## yttrium- and titanium-doped Pca2_1 Hf0.5Zr0.5O2 with the two dopants on 6.25% and 3.12% of the cation sites respectively and 1.56% of the O sites vacant for charge compensation, stress-free boundary conditions, one quasirandom Zr15Hf14Y2TiO63 simulation cell, whole-cell polarization switching that swaps polar and spacer layers
r²SCAN results
remark: the same calculation in r2SCAN+rVV10 missed its lab check; real films switch at far lower fields
intrinsic switching field from the maximum slope of the energy path, forward: 9.4 MV/cm
intrinsic coercive field from the maximum slope of the switching path, backward: 8.1 MV/cm

## polar Pca2₁ phase of HfO2 with 9.38 cat.% Cd and compensating vacancies on 4.69% of O sites, no applied stress, one quasirandom Hf29Cd3O61 supercell, single-domain homogeneous reversal, Pbcm-mediated, O crossing from one side of the cation planes to the other
r²SCAN results
remark: the same calculation in r2SCAN+rVV10 missed its lab check; includes an atom's hop to another site; real films switch at far lower fields
intrinsic switching field from the maximum slope of the energy path, forward: 19.5 MV/cm
intrinsic coercive field from the maximum slope of the switching path, backward: 18.7 MV/cm

## Ce-doped polar orthorhombic HfO2 (Pca2₁) with Ce on 6.25% of cation sites, (111) film with ε_xx = ε_yy = +1% in the film plane, one Hf30Ce2O64 SQS supercell, all polar units switched together via the tetragonal phase
GGA-PBEsol results
remark: the same calculation in r2SCAN+rVV10 missed its lab check; real films switch at far lower fields
intrinsic switching field from the maximum slope of the energy path, forward: 15.1 MV/cm
intrinsic coercive field from the maximum slope of the switching path, backward: 15.2 MV/cm

## HfO2 in the polar orthorhombic Pca2_1 structure with Zr replacing 75% of the cations, the dopants filling adjacent (001) cation planes of the polar phase in turn, Zr24Hf8O64 cell, zero applied stress, homogeneous P reversal with polar → spacer and spacer → polar layer transformation
r2SCAN+rVV10 results
remark: this method missed its lab check; another path to the same state is lower; real films switch at far lower fields
intrinsic switching field from the maximum slope of the energy path, forward: 16.9 MV/cm
intrinsic coercive field from the maximum slope of the switching path, backward: 17.0 MV/cm

## Pca2₁ ZrO2 with Lu on 6.25% and Ta on 6.25% of the cation sites, zero stress, one Zr28Lu2Ta2O64 SQS supercell, coherent switching path through the t-phase
r2SCAN+rVV10 results
remark: this method missed its lab check; probably an upper bound; real films switch at far lower fields
intrinsic switching field from the maximum slope of the energy path, forward: 11.3 MV/cm
intrinsic coercive field from the maximum slope of the switching path, backward: 10.1 MV/cm

## polar orthorhombic (Pca21) Hf0.5Zr0.5O2 with Ga on 12.5% of the cation sites and compensating vacancies on 3.12% of the O sites, stress-free, one quasi-random Hf14Zr14Ga4O62 cell, uniform polarization reversal with oxygen crossing the cation planes, through Pbcm
r2SCAN+rVV10 results
remark: this method missed its lab check; includes an atom's hop to another site; real films switch at far lower fields
intrinsic switching field from the maximum slope of the energy path, forward: 16.6 MV/cm
intrinsic coercive field from the maximum slope of the switching path, backward: 13.8 MV/cm

## polar Pca2₁ phase of HfO2 with 3.12 cat.% Ca and compensating vacancies on 1.56% of O sites, (111) film with ε_xx = ε_yy = 0% in the film plane, one Hf31CaO63 SQS supercell, homogeneous reversal, former spacer layers carrying the polarization afterwards and former polar layers acting as spacers
r²SCAN results
remark: the same calculation in r2SCAN+rVV10 missed its lab check; another path to the same state is lower; real films switch at far lower fields
intrinsic switching field from the maximum slope of the energy path, forward: 13.2 MV/cm
intrinsic coercive field from the maximum slope of the switching path, backward: 11.4 MV/cm

## polar Pca2₁ phase of ZrO2 with 6.25 cat.% La and compensating vacancies on 1.56% of O sites, no applied stress, one quasirandom Zr30La2O63 supercell, single-domain homogeneous reversal, Pbcm-mediated, O crossing from one side of the cation planes to the other
r2SCAN+rVV10 results
remark: this method missed its lab check; real films switch at far lower fields
intrinsic switching field from the maximum slope of the energy path, forward: 14.3 MV/cm
intrinsic coercive field from the maximum slope of the switching path, backward: 13.7 MV/cm

## Pca2₁ Hf0.5Zr0.5O2 with Lu on 12.5% and Ta on 12.5% of the cation sites, zero stress, one Hf12Zr12Lu4Ta4O64 SQS supercell, coherent switching path through the t-phase
r2SCAN+rVV10 results
remark: this method missed its lab check; real films switch at far lower fields
intrinsic switching field from the maximum slope of the energy path, forward: 12.7 MV/cm
intrinsic coercive field from the maximum slope of the switching path, backward: 13.5 MV/cm

## polar Pca2₁ phase of Hf0.5Zr0.5O2 with 6.25 cat.% Sc and compensating vacancies on 1.56% of O sites, (001)-oriented film at 0% epitaxial strain, biaxial, one Hf15Zr15Sc2O63 special quasirandom structure, uniform switching through the Pbcm phase, oxygen ions passing through the cation planes
r²SCAN results
remark: the same calculation in r2SCAN+rVV10 missed its lab check; real films switch at far lower fields
intrinsic switching field from the maximum slope of the energy path, forward: 17.7 MV/cm
intrinsic coercive field from the maximum slope of the switching path, backward: 17.5 MV/cm

## Ca/V co-substituted wurtzite AlN with cation-site fractions of 8.33% Ca and 4.17% V, stress-free, single Al42Ca4V2N48 special quasirandom structure, collective polarization reversal through the hexagonal-BN-like intermediate
r²SCAN results
remark: the same calculation in r2SCAN+rVV10 missed its lab check; real films switch at far lower fields
intrinsic switching field from the maximum slope of the energy path, forward: 27.0 MV/cm
intrinsic coercive field from the maximum slope of the switching path, backward: 26.5 MV/cm

## polar orthorhombic (Pca21) ZrO2 with Sc on 6.25% of the cation sites and compensating vacancies on 1.56% of the O sites, (001) film at -3% biaxial strain, one quasi-random Zr30Sc2O63 cell, uniform polarization reversal with the polar and spacer layers swapping roles
GGA-PBEsol results
remark: the same calculation in r2SCAN+rVV10 missed its lab check; real films switch at far lower fields
intrinsic switching field from the maximum slope of the energy path, forward: 10.3 MV/cm
intrinsic coercive field from the maximum slope of the switching path, backward: 8.5 MV/cm